Computed values

* Y3Co2B2N3 (I4/mmm, tetragonal): r2SCAN middle principal plasma frequency normalised by the highest 1, flat-surface solar absorptance 59 %, luminous transmittance in daylight (200 nm film) 0.00 %, quasi-static Q_LSPR (−ε_1/ε_2) at 555 nm 0.00, spectral reflectance at 555 nm 36 %, polarization contrast in reflectance at 555 nm 7 points
* Sc2Pt3Ga5 (Cmc21, orthorhombic): r2SCAN heat of formation -0.90 eV atom⁻¹
* Ni3AgN (Pm-3m): r2SCAN atomic volume 10.9 Å³/atom
* Ruddlesden-Popper Ba2ZrO4 (I4/mmm): r2SCAN, without spin-orbit coupling, averaged at 300 K, over all directions direction-averaged hole mass 1.98 mₑ
* Dy5AuTl4 (P4/mmm, tetragonal): PBEsol (remark: 4f moments left out) total magnetic moment per atom 0.00 μB per atom
* Mg2VO3 (C2/m): r2SCAN+U atomic volume 9.6 Å³/atom
* CuBe2GaTe4 (I-4, tetragonal), temperature: 300, bands: hse06, carriers: holes, doping: 19: strained cells' levels (r2SCAN, without spin-orbit coupling) valence-band deformation potential 1.5 eV
* SrPb3S4 (R-3m): Boltzmann equation in r2SCAN mean fractional phonon linewidth at T = 300 K from r²SCAN Boltzmann transport calculations 8.14 %
* ZnSbO3 (R3): r2SCAN shear modulus G 33 GPa, elastic modulus (E) 90 GPa
* ErCu4Cd (F-43m): r2SCAN calculated density 9.87 g/cm³, energy above the convex hull of competing phases -68 meV per atom, N(E_F) 0.42 per eV per atom
* SrCu2O3 (Cmmm, orthorhombic), temperature: 300: HSE06 fractional four-phonon scattering rate Γ_4/Γ_tot of heat-carrying phonons at 300 K from the HSE06 Boltzmann transport equation (BTE) 7.8 %, phonon mean free path at 50% cumulative lattice thermal conductivity at 300 K (BTE, HSE06) 14.2 nm
* CdIn2Pb3 (Cmmm, orthorhombic): r2SCAN bulk modulus 43 GPa